hybrid DFT (HSE06) run on CaMgZnP2 (P3m1) finished: calculated band gap = 1.92 eV
DFT (r2SCAN) run on HfO(ClO2)2 (C2221) finished: calculated band gap = 3.18 eV
DFT (r2SCAN) run on Fe4ZnB4 (P-4m2) finished: calculated band gap = 0.00 eV
DFT (r2SCAN) run on LiYbCu2P2 (#164) finished: calculated band gap = 0.00 eV
DD-r2SCANH with spin-orbit coupling run on cotunnite-type BaBrCl finished: calculated band gap = 6.91 eV
hybrid DFT (HSE06) run on GaAl2AsS3 (#25) finished: calculated band gap = 2.75 eV
DFT (PBE) run on NaSnTe2 (#166) finished: calculated band gap = 0.00 eV
DD-r2SCANH with spin-orbit coupling run on La2O2(C4O4) (#12) finished: calculated band gap = 5.26 eV
DFT (r2SCAN) run on Pd3CuAl6 (#164) finished: calculated band gap = 0.00 eV
DFT (r2SCAN) run on NaTiTaS4 (P2/m) finished: calculated band gap = 0.00 eV
hybrid DFT (HSE06) run on Li3PO2S2 (#4) finished: calculated band gap = 4.70 eV
hybrid DFT (HSE06) run on ScSBr (#59) finished: calculated band gap = 3.19 eV